First-principles data

## MnNiCu₂ (space group No. 119), (100) facet, film thickness 3.6 Å
r²SCAN results
vacuum work function: 4.28 eV

## Ti₉Zn₃C₂N (space group No. 164)
GGA-PBEsol results
V/N: 13.8 Å³/atom

## CdHgSe₂ (space group No. 122), arsenic on the selenium site (AsSe), 1/16 substitution
GAM results
computed HOMO-LUMO energy gap ΔEHL: 0.000 eV

## wurtzite GaN (space group P63mc), Sb substituting for Ga, 1 in 18
optB86b-vdW results
remark: doubtful: it includes the strain energy of another functional's geometry
substitutional energy: 4.43 eV